an isolated Fe adatom at a close-packed step edge of Cu(100) was studied in transition-state theory on RPBE with r2SCAN+rVV10's prefactor (remark: the same calculation in r2SCAN+rVV10 missed its lab check on barriers; the prefactor is assumed, and may be tenfold off), where its interlayer mass-transport rate per path, exchange mechanism, downward, at 25 °C equals 690000 s⁻¹, its interlayer mass-transport rate per path, exchange mechanism, downward, at 100 °C equals 1.6e+07 s⁻¹, its interlayer mass-transport rate per path, exchange mechanism, downward, at 250 °C equals 5.5e+08 s⁻¹ and its interlayer mass-transport rate per path, exchange mechanism, downward, at 400 °C equals 4e+09 s⁻¹.
Within transition-state theory on PBEsol, isolated Ni(ads) at step B (triangular microfacet) of Pd(111) (remark: the same calculation in r2SCAN+rVV10 missed its lab check on barriers; the prefactor is assumed, and may be tenfold off) is found to have an interlayer mass-transport rate per path, exchange mechanism, downward, at 25 °C of 2.5e+08 s⁻¹, an interlayer mass-transport rate per path, exchange mechanism, downward, at 100 °C of 1.6e+09 s⁻¹, an interlayer mass-transport rate per path, exchange mechanism, downward, at 250 °C of 1.3e+10 s⁻¹ and an interlayer mass-transport rate per path, exchange mechanism, downward, at 400 °C of 4.4e+10 s⁻¹.
Within transition-state theory on RPBE with r2SCAN+rVV10's prefactor, a single tantalum adatom at an A-type step, with its square microfacet, on Ir(111) (remark: the same calculation in r2SCAN+rVV10 missed its lab check on barriers; the prefactor is assumed, and may be tenfold off) is found to have an interlayer mass-transport rate per path, exchange mechanism, downward, at 25 °C of 220 s⁻¹, an interlayer mass-transport rate per path, exchange mechanism, downward, at 100 °C of 23000 s⁻¹, an interlayer mass-transport rate per path, exchange mechanism, downward, at 250 °C of 4.7e+06 s⁻¹ and an interlayer mass-transport rate per path, exchange mechanism, downward, at 400 °C of 9e+07 s⁻¹.
a single manganese adatom at an A-type step, with its square microfacet, on Mg(0001) was studied in transition-state theory on RPBE with r2SCAN+rVV10's prefactor (remark: the same calculation in r2SCAN+rVV10 missed its lab check on barriers; the adatom is metastable, as it's lower once it enters or rearranges the surface; the prefactor is assumed, and may be tenfold off; only a scale, as the barrier is under 3 kT), where its interlayer mass-transport rate per path, exchange mechanism, downward, at 25 °C equals 8.9e+11 s⁻¹, its interlayer mass-transport rate per path, exchange mechanism, downward, at 100 °C equals 9.6e+11 s⁻¹, its interlayer mass-transport rate per path, exchange mechanism, downward, at 250 °C equals 1e+12 s⁻¹ and its interlayer mass-transport rate per path, exchange mechanism, downward, at 400 °C equals 1.1e+12 s⁻¹.